DFT results

Q: What does DD-PBE0 on HSE06 geometries give for Ir incorporated on the Zr sublattice in monoclinic ZrO2 (#14) (charge +3, spin 2, about C1 symmetry, nucleus: Zr with 7 O at 2.04 to 2.26 Å, 3.23 Å from the atom with the most spin) (remark: hardly checked against measurements for such a metal; the isotropic part is numerically unsure by about 3 MHz; the isotropic part lacks core polarization)?
A: The isotropic ⁹¹Zr hyperfine coupling a is -4.75 MHz.